Br₄CsHg₂In (space group P1) by r2SCAN+rVV10 => calculated smallest same-k valence-to-conduction gap with SOC 2.69 eV